First-principles data

SnSi₃ (P3m1) by SOGGA11 → mean density of states in a window of roughly ±0.4 eV centred on E_F 0.158 states/eV per atom
Pt2PdSi4 (R-3m), (11-20) surface, 9.6 Å film by PBEsol → surface energy 1.37 J/m^2
Nb₈Ir (Fmmm) by PBEsol → atomic volume 17.0 Å^3/atom
BaZrO₃ (I4/mcm) by HSE06 → cell parameter a 5.927 Å, lattice parameter c 8.386 Å
Pd₅AuAl₆ (P2/m) by MS-PBEl → mean density of states in a window of roughly ±0.4 eV centred on E_F 0.271 states/eV per atom
FeNi₇ (I4/mmm), V_Ni× defect (next to 12 Ni), Ni-rich case, periodic cell with 32 atoms by PBEsol → E_form 1.72 eV
Mg₄Au₂Zn (R-3m), V_Au× defect, simulation box of 28 atoms by HISS → mean density of states in a window of roughly ±0.4 eV centred on E_F 0.275 states/eV per atom
Zn3Al2Si3N8 (Pm) by r2SCAN+D3(BJ)-ATM → mean density of states in a window of roughly ±0.4 eV centred on E_F 0.104 states/eV per atom
CsNaPo (P4/nmm), (100) surface plane, 13.4 Å thin film by HSEsol → EA 2.23 eV
CoPtCu (I4mm), (100) surface plane, 10.6 Å thin film by N12 → magnetic moment per atom 0.64 μ_B/atom
FeZn2 (Cmcm), (001) surface, 6.3 Å film by HISS → mean density of states in a window of roughly ±0.2 eV centred on E_F 0.289 states/eV per atom, largest local magnetic moment (spin contribution) 3.369 μ_B
ZrMoS₄ (P-3m1) by GFN1-xTB (tight binding) (remark: doubtful: it relaxed to a cell whose proportions differ from the given one's by over 8%) → mean density of states in a window of roughly ±0.4 eV centred on E_F 0.248 states/eV per atom